Calculated properties

r²SCAN run on tetragonal LiY2AlO (P4/mmm) finished: interband ε2 averaged over 800–2500 nm = 21
r2SCAN+U shifted to the HSE06 gap run on bustamite-type CaFeSi2O6 finished: refractive index at 589 nm for light polarized at 39° to b = 1.71, n (λ = 589 nm, E at 34° to a) = 1.71, principal refractive index at 589 nm (axis inclined 48° to c) = 1.72
r²SCAN run on orthorhombic Ba2OsO5 (Pnma) finished: average net Bader charge per Ba atom = 1.61 e, average net Bader charge per Os atom = 2.50 e, average net Bader charge per O atom = -1.14 e
r2SCAN+rVV10 run on tetragonal Sr2Ag3AuSb4 (P-4m2) finished: intraband plasma frequency = 4.39 eV, rms band velocity at the Fermi level = 8.71 ×10⁵ m/s, ρλ = 23.3 ×10⁻¹⁶ Ω m², smallest principal plasma frequency = 1.75 eV, maximum plasma energy ħω_p = 5.23 eV, resistivity scaling figure of merit ρλ for the best axis = 16.6 ×10⁻¹⁶ Ω m²